DFT results

With DFT (r2SCAN), we obtain for neutral B at an interstitial site (B_i) in Fe3GaGe2 (P6/mmm, No. 191) (supercell of 36 atoms) (remark: doubtful) a net spin moment of the cell of 37.74 μB.

With BLYP, we obtain for Si on the Mg site (Si_Mg) (site 2 of 2) in β-MgMoO4 (substituted fraction x = 1/4) (remark: doubtful) a net spin moment of the cell of 0.262 μB and a largest spin moment on one atom of 0.173 μB.

Calculations on a neutral Sb vacancy in UAsSb (P4/nmm) (24-atom cell) with SOGGA11 (remark: doubtful) yield a net spin moment of the cell of 0.000 μB.

With WC, we obtain for neutral H at an interstitial site (H_i) in SrPdF6 (R-3, No. 148) (supercell of 32 atoms) a net spin moment of the cell of 1 μB and a largest spin moment on one atom of 0.654 μB.